Computed values

cubic Laves phase Mg<sub>2</sub>Th by DFT-PBEsol => B<sub>0</sub> 53 GPa
Al<sub>3</sub>CuCo<sub>2</sub> (space group #12), -2.4% biaxial strain in the (001) plane by PET-OMat-S (machine-learned potential) => energy difference ΔE with respect to the unstrained lattice 11.44 meV atom⁻¹, half-trace of the in-plane stress tensor (compression negative) -6.173 GPa
ThSbSe (space group #129) by SevenNet-0 (machine-learned potential) => elastic constant C<sub>44</sub> 19.74 GPa, VRH Poisson's ratio 0.361, longitudinal wave velocity of the polycrystalline aggregate 3.382 km s⁻¹, polycrystalline shear wave velocity 1.578 km s⁻¹, θ<sub>D</sub> from elastic constants 176.4 K
PdNiGe2 (space group P21/c) by DFT-PBE => V/N 15 Å3/atom